{"formula": "4H-SiC", "case": "Cl–vacancy defect pair (Cl_C–Vac_Si), 4H polytype, charge +1, spin 1, on the hexagonal site of Si and the quasi-cubic site of C, about Cs symmetry, nucleus: Cl with 3 Si at 2.26 to 2.29 Å, part of the defect, 3.05 Å from the atom with the most spin", "xc": "r2SCAN on HSE06 geometries", "remark": "the isotropic part lacks core polarization; in a test radical the isotropic part was over 25% off the all-electron value", "Fermi contact term for ³⁵Cl [MHz]": -6.69, "³⁵Cl dipolar hyperfine constant T (A∥ = a_iso + 2T) [MHz]": -0.19}